Simulation summary

Task: estimate the r2SCAN result for orthorhombic Ag5ZnAl2 [Pbam, No. 55].
Answer: colour CIELAB (L*) 87, colour CIELAB (a*) 0.00, colour CIELAB (b*) 1 and colour CIELAB (C*) 1

Q: What does r2SCAN give for trigonal LaYCu2GeSi [P3m1, No. 156]?
A: The colour CIELAB (L*) is 71, the colour CIELAB (a*) is 6, the colour CIELAB (b*) is 8 and the colour CIELAB (C*) is 10.

Task: estimate the r2SCAN result for cubic PtBiAs [P213, No. 198].
Answer: colour CIELAB (L*) 81, colour CIELAB (a*) 0.00, colour CIELAB (b*) -1 and colour CIELAB (C*) 1

Task: estimate the r2SCAN result for tetragonal Ag3Au12Al [P4/mmm, No. 123].
Answer: colour CIELAB (L*) 88, colour CIELAB (a*) 9, colour CIELAB (b*) 24 and colour CIELAB (C*) 26

Q: What does r2SCAN give for cubic Zr6In2H [Fm-3m, No. 225]?
A: The colour CIELAB (L*) is 78, the colour CIELAB (a*) is -2, the colour CIELAB (b*) is 5 and the colour CIELAB (C*) is 5.

Task: estimate the r2SCAN result for hexagonal Hf6AuSn2 [P-62m, No. 189].
Answer: colour CIELAB (L*) 78, colour CIELAB (a*) -1, colour CIELAB (b*) 6 and colour CIELAB (C*) 6

Task: estimate the r2SCAN result for tetragonal CaRh2Ga2 [P4/mbm, No. 127].
Answer: colour CIELAB (L*) 77, colour CIELAB (a*) -2, colour CIELAB (b*) 10 and colour CIELAB (C*) 10

Task: estimate the r2SCAN result for tetragonal LaCoNiP2 [I-4m2, No. 119].
Answer: colour CIELAB (L*) 73, colour CIELAB (a*) 5, colour CIELAB (b*) 4 and colour CIELAB (C*) 6

Task: estimate the r2SCAN result for cubic ZrPt2Zn [Fm-3m, No. 225].
Answer: colour CIELAB (L*) 67, colour CIELAB (a*) 16, colour CIELAB (b*) 3 and colour CIELAB (C*) 16

Q: What does r2SCAN give for orthorhombic TiMoB3 [Cmcm, No. 63]?
A: The colour CIELAB (L*) is 78, the colour CIELAB (a*) is 2, the colour CIELAB (b*) is 3 and the colour CIELAB (C*) is 4.

Task: estimate the r2SCAN result for antiperovskite Ti3InN.
Answer: colour CIELAB (L*) 77, colour CIELAB (a*) -2, colour CIELAB (b*) -3 and colour CIELAB (C*) 4

Task: estimate the r2SCAN result for orthorhombic SrCaSn3 [Cmcm, No. 63].
Answer: colour CIELAB (L*) 72, colour CIELAB (a*) 3, colour CIELAB (b*) -4 and colour CIELAB (C*) 5

Task: estimate the r2SCAN result for tetragonal LaY2MgN [P4/mmm, No. 123].
Answer: colour CIELAB (L*) 79, colour CIELAB (a*) -8, colour CIELAB (b*) 9 and colour CIELAB (C*) 12

Q: What does r2SCAN give for CoZn [Pmma]?
A: The colour CIELAB (L*) is 81, the colour CIELAB (a*) is 1, the colour CIELAB (b*) is 5 and the colour CIELAB (C*) is 5.

Q: What does r2SCAN give for rhombohedral Mg5Ag5Zn2 [R-3m, No. 166]?
A: The colour CIELAB (L*) is 83, the colour CIELAB (a*) is 4, the colour CIELAB (b*) is -7 and the colour CIELAB (C*) is 8.

Task: estimate the r2SCAN result for orthorhombic Fe5Co [Cmmm, No. 65].
Answer: colour CIELAB (L*) 78, colour CIELAB (a*) 1, colour CIELAB (b*) 2 and colour CIELAB (C*) 2

Task: estimate the r2SCAN result for IrPtGe2 [Pmc21].
Answer: colour CIELAB (L*) 75, colour CIELAB (a*) -1, colour CIELAB (b*) 0.00 and colour CIELAB (C*) 1

Task: estimate the r2SCAN result for hexagonal Mg15Sn [P-6m2, No. 187].
Answer: colour CIELAB (L*) 95, colour CIELAB (a*) 0.00, colour CIELAB (b*) 0.00 and colour CIELAB (C*) 0.00

Task: estimate the r2SCAN result for hexagonal ScTi3 [P63/mmc, No. 194].
Answer: colour CIELAB (L*) 81, colour CIELAB (a*) 0.00, colour CIELAB (b*) 0.00 and colour CIELAB (C*) 0.00

Task: estimate the r2SCAN result for rhombohedral Ba2AgAu6Ga [R-3m, No. 166].
Answer: colour CIELAB (L*) 81, colour CIELAB (a*) -6, colour CIELAB (b*) 5 and colour CIELAB (C*) 8

Task: estimate the r2SCAN result for orthorhombic NbIrSi [Pnma, No. 62].
Answer: colour CIELAB (L*) 79, colour CIELAB (a*) 0.00, colour CIELAB (b*) 2 and colour CIELAB (C*) 2

Q: What does r2SCAN give for tetragonal Y2Rh3IrGe4 [P-4m2, No. 115]?
A: The colour CIELAB (L*) is 75, the colour CIELAB (a*) is 2, the colour CIELAB (b*) is 5 and the colour CIELAB (C*) is 5.

Task: estimate the r2SCAN result for orthorhombic Sr3Ni2Zn9 [Immm, No. 71].
Answer: colour CIELAB (L*) 82, colour CIELAB (a*) -2, colour CIELAB (b*) 4 and colour CIELAB (C*) 4

Q: What does r2SCAN give for Ca2PdP [P21/m]?
A: The colour CIELAB (L*) is 72, the colour CIELAB (a*) is -5, the colour CIELAB (b*) is 3 and the colour CIELAB (C*) is 6.